{"compound": "free-standing Hf0.5Zr0.5O2 slab (parent phase: polar orthorhombic Pca21, orientation: (010), cation layers: 6)", "system": "polar axis c, Hf and Zr in alternate planes, 2×1 cell, bare, doped with 1 La for Hf and 1 interstitial H per 53 Å² cell, dopants in the second cation layer", "method": "LDA on r2SCAN+rVV10 geometries", "remark": "the same calculation in r2SCAN+rVV10 missed its lab check; the doped film is only metastable with the dopants in the middle; includes a lasting rearrangement of the host with the dopants in the middle", "relative energy of La at this site vs. the film center (negative if more stable here) [eV per La]": -0.462}
{"compound": "2×2 Al adatom structure of clean AlN(000-1)", "system": "reaction GaH(g) → GaH* (adsorption of a growth species), surface cell area 1.00 nm²", "method": "r2SCAN+rVV10", "remark": "not checked against measurements; a bond of the slab itself opens", "adsorption energy E_ads (negative if bound) [eV]": -2.43}
{"compound": "interstitial hydrogen near the Si(001)/SiO2 interface (model 3)", "system": "d = 1.3 Å from interface 1 into a-SiO2, bonding: 1 Si (q = +1), 1 Si (q = -1)", "method": "HSE", "remark": "one site in one model; one charge is only metastable; its rebonding leaves an atom further out short of a bond; the H stays a proton, with its electrons on the stack's own atoms; this method missed its lab check; includes rebonding", "mass-weighted distortion ΔQ (0/-1) [amu^½ Å]": 10.4}
{"compound": "layered hexagonal (held flat) AlN with Ca on 4.17% of the cation sites and Ge on 4.17% of the cation sites", "system": "stress-free, one quasi-random Al44Ca2Ge2N48 cell", "method": "GGA-PBEsol", "remark": "not checked against measurements", "a-axis lattice parameter [Å]": 3.329, "cell length c [Å]": 4.190}
{"compound": "SnO2 (amorphous)", "system": "reaction Sn-O + H2 → Sn-H + H-O of one molecule with one Sn-O bond, at one 1.93 Å bond selected for low transition-state and product energies, attacked Sn coordinated by 5 O, leaving O by 2 Sn, Sn–O–Sn angle 128°", "method": "rev-vdW-DF2 on r2SCAN+rVV10 geometries", "remark": "barely checked against measurements; a learned potential made the glass; probably about 0.2 eV too low, to judge by coupled cluster on molecules; the search is unsure in glasses with a metal; reducing the cations instead may be far more favourable; the attacked bond doesn't fully break", "ETS (vs. free gas + empty glass) [eV]": 0.66, "barrier to reaction from the molecule's energetically most favourable state beside the bond [eV]": 0.16}
{"compound": "HfZrO4", "space_group": "Pc", "system": "Al on Hf's site next to La on Zr's site, polar orthorhombic phase, Hf and Zr in alternate (001) planes, charge -1, spin 1/2, about C1 symmetry, nucleus: O with 1 Hf at 2.11 Å, 1 O at 2.11 Å and 2 Zr at 2.14 to 2.18 Å, 2.11 Å from the atom with the most spin", "method": "HSE", "remark": "this charge is never the stable one", "¹⁷O isotropic hyperfine coupling constant [MHz]": -74.3, "anisotropic part b of the ¹⁷O hyperfine interaction (A∥ = a_iso + 2b) [MHz]": -76.6, "nuclear quadrupole coupling constant of ¹⁷O [MHz]": -6.54, "nuclear quadrupole coupling asymmetry η": 0.27, "integrated spin magnetization in the atom's Voronoi volume [electrons]": 0.462, "s-projected spin magnetization within the atom's PAW sphere [electrons]": 0.012}
{"compound": "theta-aluminum(III) oxide", "system": "vacancy-Mg pair (V_Al–Mg_Al), -1 charge state, S = 3/2, on a 4-fold coordinated Al site (mean Al–O distance 1.77 Å) and a 6-fold one (mean Al–O distance 1.93 Å), near-Cs symmetry", "method": "HSE", "remark": "the ground state is unsure", "total spin population on the Al atoms [electrons]": -0.04, "total spin population on the Mg atoms [electrons]": 0.00, "total spin population on the O atoms [electrons]": 3.04}
{"compound": "wurtzite GaN", "space_group": "P63mc", "system": "Cd on Ga's site next to Cd on Ga's site, charge +1, spin 3/2, about C1 symmetry, nucleus: Cd with 4 N at 2.12 to 2.23 Å, part of the defect, 2.17 Å from the atom with the most spin", "method": "HSE", "remark": "the isotropic part lacks core polarization", "cadmium-111 principal hyperfine constant smallest in magnitude [MHz]": 240, "principal component of the ¹¹¹Cd A tensor intermediate in absolute value [MHz]": 261, "largest-magnitude principal value of the ¹¹¹Cd hyperfine tensor [MHz]": 285}
{"compound": "GaN (wurtzite), Ca content 25% and Nb content 12.5% of cation sites", "system": "0 GPa, one Ga30Ca12Nb6N48 quasirandom supercell, spatially uniform +P to −P switching through P6_3/mmc", "method": "r2SCAN+rVV10", "V/N_cation at the transition state [Å3]": 25.10, "transition-state c/a ratio": 1.307, "calculated bandgap energy (at the transition state) [eV]": 1.3}
{"compound": "h-boron nitride", "space_group": "P63/mmc, hexagonal", "system": "B-on-N antisite (B_N), μ_tot(q = 0) = 0 μB, μ_tot(q = -1) = 1 μB", "method": "HISS", "remark": "such values missed their lab check", "Franck–Condon shift dFC in charge state 0, from the geometry of charge state -1 [eV]": 0.42, "Huang-Rhys parameter for charge state 0, from the relaxed geometry of charge state -1": 8.0, "energy of the effective phonon mode at charge 0, 1D configuration coordinate for the 0/-1 transition [meV]": 41, "Franck–Condon shift dFC in charge state -1, from the geometry of charge state 0 [eV]": 0.38, "Huang-Rhys parameter for charge state -1, from the relaxed geometry of charge state 0": 7.5, "energy of the effective phonon mode at charge -1, 1D configuration coordinate for the 0/-1 transition [meV]": 38}
{"compound": "cluster of 5 In atoms on the bare TaC(100) surface", "system": "most stable configuration found, no reaction with the surface", "method": "r2SCAN+rVV10", "remark": "this method missed its lab check", "binding energy per atom relative to isolated adatoms (positive = bound) [eV]": 0.34, "E_(N−1) + E1 − EN (adsorbed clusters and isolated adatom) [eV]": 0.22, "cluster binding energy per atom with respect to atoms in vacuum (> 0 if bound) [eV]": 2.81, "ΔE of fission into supported clusters of size 3 and 2 [eV]": 0.29}
{"compound": "amorphous In-Zn mixed oxide with a molar In-to-Zn ratio of 1:5", "system": "H atom (of a hydroxyl; nearest O at 0.988 and 2.84 Å; its O has Zn at 2.01 Å (which has 4 O), Zn at 2.09 Å (4 O), In at 2.24 Å (5 O); H at 1.50 Å) at two interstitial H from a split H2 (charge 0; as one H on metal and a hydroxyl; the metals nearest to either H are Zn at 1.6 Å, Zn at 2.4 Å, Zn at 2.5 Å, In at 2.6 Å and In at 2.7 Å)", "method": "HSE06 on r2SCAN geometries", "remark": "such values missed their lab check, which had only other elements; a learned potential made the glass; includes a lasting rearrangement of the glass", "²H quadrupole coupling C_Q (eQV_zz/h) [MHz]": 0.231, "asymmetry parameter of the nuclear quadrupole interaction": 0.01}
{"compound": "GaAs (F-43m) at 6.25% Zr occupancy of the Ga site (1.4×10²¹ Zr atoms per cm³)", "system": "regularly spaced neutral dopants, constrained to the pristine r2SCAN cell, no SO coupling", "method": "r²SCAN", "remark": "not checked against measurements", "centroid of the second-lowest majority-spin Zr d band in the conduction band, measured from the valence band maximum [eV]": 2.23, "minimum energy of the second-lowest majority-spin Zr d band within the conduction band, measured from the valence-band edge [eV]": 1.91, "top of the second-lowest majority-spin Zr d level in the conduction band above the valence band edge [eV]": 2.54, "filling of the second-lowest majority-spin Zr d level in the conduction band [%]": 0.0, "second-lowest majority-spin Zr d conduction-band level weight on Zr [%]": 34}
{"compound": "bare, unpassivated (001) surface of the monoclinic polymorph of HfO2", "system": "N atom (bonded to 2 C and Hf, and to Hf of the surface; one of 2 alike) of intact adsorbed Hf(NMe2)4, θ = 0.95 nm⁻²", "method": "PBEsol ΔSCF on r2SCAN+rVV10 geometries", "remark": "its lab check passed, but had no case like this; the surface is metastable, as it has a lower form; partly dissociated, with a bond stretched by over 18%; includes a rearrangement of the slab", "N 1s core ionization energy (relative to the vacuum level of the surface with no adsorbate, calibrated using one experimental peak) [eV]": 403.38}
{"compound": "amorphous Ga-Zn mixed oxide with a molar Ga-to-Zn ratio of 2:1", "system": "Ga atom (bonded to 4 O at 1.83 to 1.89 Å), undefected host, quenched structure no. 8", "method": "HSE06 on r2SCAN geometries", "remark": "such values missed their lab check; a learned potential made the glass", "⁷¹Ga quadrupole coupling C_Q (eQV_zz/h) [MHz]": 19.7}
{"compound": "amorphous mixed oxide of indium, gallium and zinc in the atomic proportions 1:2:1", "system": "Ga atom (neighbours O at 1.97, 1.99, 2.00 and 2.00 Å; H at 1.57 Å; nearest metal Ga at 2.99 Å; 1.57 Å from the defect) at interstitial H (charge -1; as H on metal; nearest metals Ga at 1.6 Å, Ga at 2.7 Å, Ga at 2.9 Å, Zn at 3.2 Å and Zn at 3.4 Å)", "method": "r2SCAN ΔSCF", "remark": "not checked against measurements; a learned potential made the glass; usually not the lowest form at this charge; without the cell's charged background, about 0.2 eV higher per unit of positive charge", "Ga 2p XPS binding energy shift vs. the mean over Ga atoms in the defect-free film [eV]": -0.06}
{"compound": "amorphous In-Ga mixed oxide with a molar In-to-Ga ratio of 1:2", "system": "O atom (bonded to 2 In and 1 Ga at 1.82 to 2.20 Å), undefected host, quenched structure no. 7", "method": "HSE06 on r2SCAN geometries", "remark": "such values missed their lab check; a learned potential made the glass", "¹⁷O quadrupole coupling constant (C_Q) [MHz]": 5.82}
{"compound": "4H-SiC", "space_group": "P63mc", "system": "C on Si's site next to Mg on Si's site, 4H polytype, charge -1, spin 1/2, on the quasi-cubic site of Si and the quasi-cubic site of Si, about C1 symmetry, nucleus: Mg with 4 C at 2.07 to 2.26 Å, part of the defect, 2.26 Å from the atom with the most spin", "method": "HSE", "e²qQ/h for ²⁵Mg [MHz]": 18.1, "nuclear quadrupole coupling asymmetry η": 0.15, "integrated spin magnetization in the atom's Voronoi volume [electrons]": 0.057, "s-projected spin magnetization within the atom's PAW sphere [electrons]": -0.001, "l = 1 component of the spin population in the atom's PAW sphere [electrons]": 0.015, "d-projected spin magnetization within the atom's PAW sphere [electrons]": 0.006}
{"compound": "beta-Si3N4", "space_group": "P63/m", "system": "B on Si's site next to P on Si's site, charge +1, C1 symmetry, local vibrational mode: the 2nd highest of 2 found about its light atoms, in a phonon gap", "method": "RPBE at r2SCAN's lattice", "remark": "its lab check passed, but had no case like this; the defect has a further local mode, which wasn't calculated; may lie within the host's longitudinal optical band", "harmonic mode frequency ω (84-site supercell, Brillouin zone sampled at one point) [1/cm]": 770}
{"compound": "CuAu-I ordered InGaAs2", "space_group": "P-4m2", "system": "Au on Ga's site, In and Ga in alternate (001) planes (the real alloy is mostly random), charge 0", "method": "r²SCAN", "q_Bader(As) averaged over 4 atoms 2.5 Å from the defect center [e]": -0.47, "q_Bader(In) averaged over 8 atoms 4.1 Å from the defect center [e]": 0.70, "q_Bader(Ga) averaged over 4 atoms 4.3 Å from the defect center [e]": 0.67, "Bader atomic charge at a single As site (distance to defect centre: 4.9 Å) [e]": -0.69}
{"compound": "α-cristobalite SiO2(101) with 4.9 single silanols per nm²", "system": "band of the torsion of OH bonded to Si (the 3rd highest in wavenumber of 3 such; one mode per cell) at the reacting site after the step O-Mo(NMe2)3* → O-MoH(NMe2)2* + MeN=CH2 (earlier: Mo(NMe2)4 binds at O-H and loses NMe2 as HNMe2), 1.6 nm² cell", "method": "rev-vdW-DF2", "remark": "such values missed their lab check in r2SCAN+rVV10; the product may have lower forms", "ω_harm [1/cm]": 493}
{"compound": "amorphous In-Zn mixed oxide with a molar In-to-Zn ratio of 2:1", "system": "O atom (bonded to 4 In; 3.46 Å from the defect) (the higher in coupling of 2 such) at an O vacancy (charge 0; the missing O was bonded to 2 In and 1 Zn; nearest metals In at 1.5 Å, In at 1.9 Å, Zn at 2.1 Å, Zn at 3.6 Å and In at 3.6 Å)", "method": "HSE06 on r2SCAN geometries", "remark": "such values missed their lab check; a learned potential made the glass; includes a lasting rearrangement of the glass", "¹⁷O quadrupole coupling constant (C_Q) [MHz]": -1.14}
{"compound": "Cu solute at the fcc Al Σ5 (001) twist boundary", "system": "sitting substitutionally on Al positions, solute excess counted as 1.25 solute atoms per nm²", "method": "r2SCAN + Landauer transport", "remark": "this method missed its lab check on pure metals' clean boundaries; the solute changed the boundary's structure; may not be converged", "solute-induced increase in specific grain boundary resistance [fΩ m²]": 0.002, "area-normalized resistance [fΩ m²]": 0.284, "average reflection probability R [%]": 29.4, "Landauer G/A [×10¹⁵ S/m²]": 1.035}
{"compound": "O3 adsorbed on Ru(10-15) precovered with 1.8 (EtCp) per nm²", "system": "1.69 nm² cell", "method": "rev-vdW-DF2", "remark": "this method missed its lab check on clean surfaces; includes a transfer of charge that depends on the cell, and is probably overstated; an adsorbed state may be short-lived; only a state on top of the layer, and a chemisorbed one may have been missed; it may split as it lands", "surface binding energy of the adsorbate, Eb (negative if bound) [eV]": -1.04}